First-principles data

Formula	Case	Method	Remark	Result
a-In-Ga-O (In:Ga = 1:5) containing an O_i defect	peroxide configuration when the defect charge is 0, one O coordinated by two Ga (1.85, 2.34 Å), the other by Ga (1.96 Å) and In (2.18 Å)	DD-PBE0	a learned potential made the glass; not checked against measurements, and a related check on crystals missed; one site in one model; includes a lasting rearrangement of the glass	charge-state transition level (0/-2) under the CBM 2.01 eV; charge-state transition level (0/-2) referenced to the VBM 2.44 eV
N on O's site in amorphous In-Ga-Zn oxide (In:Ga:Zn = 1:1:2)	at an O site originally bonded to Ga at 1.84 Å, Ga at 1.88 Å, Zn at 1.97 Å	DD-PBE0	a learned potential made the glass; not checked against measurements, and a related check on crystals missed; one site in one model; includes a lasting rearrangement of the glass	charge-state transition level (+1/-1) under the CBM 0.90 eV; charge-state transition level (+1/-1) referenced to the VBM 2.60 eV